Q: What does DFT-r2SCAN give for Hf3Zr7 [Immm]?
A: The C_abs/V of a small sphere in water (400–700 nm) is 14 μm²/μm³ and the C_abs/V of a small sphere in water (700–1350 nm) is 4.9 μm²/μm³.

Q: What does DFT-r2SCAN give for Mo5Nb2Ti5 [C2/m]?
A: The C_abs/V of a small sphere in water (400–700 nm) is 11 μm²/μm³ and the C_abs/V of a small sphere in water (700–1350 nm) is 3.8 μm²/μm³.

Q: What does DFT-r2SCAN give for AuCu2Sc [I4/mmm]?
A: The C_abs/V of a small sphere in water (400–700 nm) is 17 μm²/μm³ and the C_abs/V of a small sphere in water (700–1350 nm) is 6.5 μm²/μm³.

Q: What does DFT-r2SCAN give for Ir4TaY2Ge3 [P-4m2]?
A: The C_abs/V of a small sphere in water (400–700 nm) is 11 μm²/μm³ and the C_abs/V of a small sphere in water (700–1350 nm) is 6.0 μm²/μm³.

Q: What does DFT-r2SCAN give for BaPdAuSn2 [P4/nmm]?
A: The C_abs/V of a small sphere in water (400–700 nm) is 25 μm²/μm³ and the C_abs/V of a small sphere in water (700–1350 nm) is 5.4 μm²/μm³.

Task: estimate the DFT-r2SCAN result for Co5VTi4 [P4/mmm].
Answer: C_abs/V of a small sphere in water (400–700 nm) 7.3 μm²/μm³ and C_abs/V of a small sphere in water (700–1350 nm) 5.3 μm²/μm³

Task: estimate the DFT-r2SCAN result for LaAu2Zn3 [P6/mmm].
Answer: C_abs/V of a small sphere in water (400–700 nm) 26 μm²/μm³ and C_abs/V of a small sphere in water (700–1350 nm) 4.5 μm²/μm³

Task: estimate the DFT-r2SCAN result for IrRhMg6 [Pmm2].
Answer: C_abs/V of a small sphere in water (400–700 nm) 19 μm²/μm³ and C_abs/V of a small sphere in water (700–1350 nm) 5.4 μm²/μm³

Q: What does DFT-r2SCAN give for Al2DySi2 [P-3m1]?
A: The C_abs/V of a small sphere in water (400–700 nm) is 12 μm²/μm³ and the C_abs/V of a small sphere in water (700–1350 nm) is 6.9 μm²/μm³.

Task: estimate the DFT-r2SCAN result for PdRhMg4La2 [Amm2].
Answer: C_abs/V of a small sphere in water (400–700 nm) 20 μm²/μm³ and C_abs/V of a small sphere in water (700–1350 nm) 5.8 μm²/μm³

Q: What does DFT-r2SCAN give for MnNiTe [F-43m]?
A: The C_abs/V of a small sphere in water (400–700 nm) is 8.5 μm²/μm³ and the C_abs/V of a small sphere in water (700–1350 nm) is 1.8 μm²/μm³.

Task: estimate the DFT-r2SCAN result for ZnRh5Ti4 [P4/mmm].
Answer: C_abs/V of a small sphere in water (400–700 nm) 9.1 μm²/μm³ and C_abs/V of a small sphere in water (700–1350 nm) 6.9 μm²/μm³

Task: estimate the DFT-r2SCAN result for GaAg2SrGe [I4mm].
Answer: C_abs/V of a small sphere in water (400–700 nm) 21 μm²/μm³ and C_abs/V of a small sphere in water (700–1350 nm) 7.4 μm²/μm³

Q: What does DFT-r2SCAN give for Cu5La [F-43m]?
A: The C_abs/V of a small sphere in water (400–700 nm) is 17 μm²/μm³ and the C_abs/V of a small sphere in water (700–1350 nm) is 7.3 μm²/μm³.

Task: estimate the DFT-r2SCAN result for Ti3VGe2C2 [P3m1].
Answer: C_abs/V of a small sphere in water (400–700 nm) 13 μm²/μm³ and C_abs/V of a small sphere in water (700–1350 nm) 6.1 μm²/μm³

Q: What does DFT-r2SCAN give for Ga3Ir4TaY2 [P-4m2]?
A: The C_abs/V of a small sphere in water (400–700 nm) is 14 μm²/μm³ and the C_abs/V of a small sphere in water (700–1350 nm) is 5.3 μm²/μm³.

Q: What does DFT-r2SCAN give for MnPtGa [P-62m]?
A: The C_abs/V of a small sphere in water (400–700 nm) is 16 μm²/μm³ and the C_abs/V of a small sphere in water (700–1350 nm) is 7.2 μm²/μm³.

Task: estimate the r2SCAN+rVV10 result for La6SiSb2S3 [C2/m].
Answer: C_abs/V of a small sphere in water (400–700 nm) 13 μm²/μm³ and C_abs/V of a small sphere in water (700–1350 nm) 9.5 μm²/μm³

Task: estimate the DFT-r2SCAN result for Mg9La2Ba [R-3m].
Answer: C_abs/V of a small sphere in water (400–700 nm) 20 μm²/μm³ and C_abs/V of a small sphere in water (700–1350 nm) 5.3 μm²/μm³

Task: estimate the DFT-r2SCAN result for AlZn5Rh6 [Cmmm].
Answer: C_abs/V of a small sphere in water (400–700 nm) 20 μm²/μm³ and C_abs/V of a small sphere in water (700–1350 nm) 7.7 μm²/μm³

Q: What does DFT-r2SCAN give for NiLuC2 [Amm2]?
A: The C_abs/V of a small sphere in water (400–700 nm) is 15 μm²/μm³ and the C_abs/V of a small sphere in water (700–1350 nm) is 7.4 μm²/μm³.

Q: What does DFT-r2SCAN give for EuGe2 [Cmmm]?
A: The C_abs/V of a small sphere in water (400–700 nm) is 19 μm²/μm³ and the C_abs/V of a small sphere in water (700–1350 nm) is 5.1 μm²/μm³.

Task: estimate the DFT-r2SCAN result for Zn5Pd3 [Fmmm].
Answer: C_abs/V of a small sphere in water (400–700 nm) 26 μm²/μm³ and C_abs/V of a small sphere in water (700–1350 nm) 3.0 μm²/μm³

Task: estimate the DFT-r2SCAN result for Al2ZnCu4Fe [P4/mmm].
Answer: C_abs/V of a small sphere in water (400–700 nm) 17 μm²/μm³ and C_abs/V of a small sphere in water (700–1350 nm) 5.9 μm²/μm³